First-principles data

LAK on r2SCAN geometries run on amorphous InGaZnO4 of low density (5.53 g/cm³), Zn atom (bonded to 4 O at 1.85 to 2.12 Å), defect-free, quenched sample 4 (remark: such values missed their lab check; a learned potential made the glass) finished: QCC C_Q for Zn-67 = 29.8 MHz
LAK on r2SCAN geometries run on amorphous phase of In-Ga-Zn-O with 5:1:6 cation stoichiometry, Zn atom (bonded to 4 O; 3.35 Å from the defect) at an O vacancy holding one H (charge +1; as H on metal; the missing O was bonded to 1 In, 1 Ga and 1 Zn; nearest metals Zn at 1.8 Å, Ga at 2.0 Å, In at 2.7 Å, Zn at 3.3 Å and Zn at 3.4 Å) (remark: such values missed their lab check; a learned potential made the glass) finished: QCC C_Q for Zn-67 = 23.3 MHz
r2SCAN with semicore states run on amorphous phase of In-Ga-Zn-O with 2:1:1 cation stoichiometry, Zn atom (bonded to 3 O at 1.87 to 2.03 Å), melt-quench model no. 2, without defects (remark: such values missed their lab check; a learned potential made the glass) finished: QCC C_Q for Zn-67 = 49.3 MHz
HSE06 on r2SCAN geometries run on amorphous In-Ga-Zn oxide (In:Ga:Zn = 1:1:4), Zn atom (bonded to 4 O; 3.54 Å from the defect) at an O vacancy (charge +2; the missing O was bonded to 2 In, 1 Ga and 1 Zn; nearest metals In at 1.9 Å, Zn at 2.0 Å, Ga at 2.4 Å, In at 2.6 Å and Zn at 3.2 Å) (remark: such values missed their lab check; a learned potential made the glass) finished: QCC C_Q for Zn-67 = -22.5 MHz
LAK on r2SCAN geometries run on a-In-Zn-O (cation ratio In:Zn = 1:5), Zn atom (bonded to 4 O; to 5 O without the defect; 2.05 Å from the defect) at an O vacancy (charge +2; the missing O was bonded to 4 Zn; nearest metals Zn at 2.1 Å, Zn at 2.5 Å, Zn at 2.6 Å, Zn at 2.7 Å and Zn at 3.7 Å) (remark: such values missed their lab check; a learned potential made the glass; includes a lasting rearrangement of the glass) finished: QCC C_Q for Zn-67 = 15.8 MHz
LAK on r2SCAN geometries run on amorphous phase of In-Ga-Zn-O with 2:2:1 cation stoichiometry, Zn atom (bonded to 4 O; 3.38 Å from the defect) at interstitial H (charge +1; as a hydroxyl; nearest metals Ga at 2.4 Å, In at 2.6 Å, In at 2.7 Å, In at 3.0 Å and Ga at 3.3 Å) (remark: such values missed their lab check; a learned potential made the glass; includes a lasting rearrangement of the glass) finished: QCC C_Q for Zn-67 = 14.6 MHz
HSE06 on r2SCAN geometries run on a-Ga-Zn-O (cation ratio Ga:Zn = 1:2), Zn atom (bonded to 4 O; 2.99 Å from the defect) at interstitial H (charge +1; as a hydroxyl; nearest metals Zn at 2.3 Å, Ga at 2.4 Å, Ga at 2.8 Å, Zn at 3.0 Å and Zn at 3.1 Å) (remark: such values missed their lab check; a learned potential made the glass; includes a lasting rearrangement of the glass; the sign means little, as η is near 1) finished: QCC C_Q for Zn-67 = -28.8 MHz
r2SCAN run on amorphous phase of In-Ga-Zn-O with 1:3:2 cation stoichiometry, Zn atom (bonded to 4 O; 3.93 Å from the defect) at interstitial H (charge -1; as H on metal; nearest metals Zn at 1.7 Å, Zn at 1.7 Å, Ga at 2.8 Å, Ga at 3.0 Å and Ga at 3.4 Å) (remark: such values missed their lab check; a learned potential made the glass; usually not the lowest form at this charge) finished: QCC C_Q for Zn-67 = 16.6 MHz, quadrupolar asymmetry = 0.63
LAK on r2SCAN geometries run on a-In-Zn-O (cation ratio In:Zn = 1:3), Zn atom (neighbours O at 1.82, 1.84 and 1.96 Å; nearest metal Zn at 2.68 Å; 2.73 Å from the defect) at an O vacancy (charge +2; the missing O was bonded to 1 In and 3 Zn; nearest metals In at 2.1 Å, Zn at 2.3 Å, Zn at 2.7 Å, Zn at 3.1 Å and Zn at 3.2 Å) (remark: such values missed their lab check; a learned potential made the glass) finished: QCC C_Q for Zn-67 = 56.8 MHz, quadrupolar asymmetry = 0.57
r2SCAN with semicore states run on amorphous phase of In-Ga-Zn-O with 3:1:2 cation stoichiometry, Zn atom (bonded to 4 O at 1.97 to 2.07 Å), melt-quench model no. 4, without defects (remark: such values missed their lab check; a learned potential made the glass) finished: QCC C_Q for Zn-67 = 28.9 MHz
r2SCAN with semicore states run on a-Ga-Zn-O (cation ratio Ga:Zn = 1:1), Zn atom (bonded to 4 O at 1.97 to 2.03 Å), melt-quench model no. 2, without defects (remark: such values missed their lab check; a learned potential made the glass) finished: QCC C_Q for Zn-67 = 11.0 MHz
LAK on r2SCAN geometries run on amorphous phase of In-Ga-Zn-O with 1:3:6 cation stoichiometry, Zn atom (bonded to 4 O; 3.77 Å from the defect) at an O vacancy holding one H (charge +1; as H on metal; the missing O was bonded to 1 In, 1 Ga and 2 Zn; nearest metals Ga at 1.9 Å, Zn at 2.0 Å, Zn at 2.4 Å, In at 2.8 Å and Zn at 3.6 Å) (remark: such values missed their lab check; a learned potential made the glass) finished: QCC C_Q for Zn-67 = -15.9 MHz